{"compound": "amorphous SiO2 with a surface OH density of 4.1 nm⁻²", "system": "C atom (in a molecule with no bond to the surface; bonded to 3 H and N; one of 8 alike) of intact adsorbed Sn(NMe2)4, surface coverage 0.69 nm⁻²", "method": "HSE06 ΔSCF on r2SCAN+rVV10 geometries", "remark": "not checked against measurements; one small patch, and a learned potential made the glass; the surface is metastable, as it has a lower form; at best metastable, as a reacted form is lower", "ΔEB(C 1s) vs. gas-phase Sn[N(CH3)2]4 (C bonded to 3 H and N) [eV]": 0.59}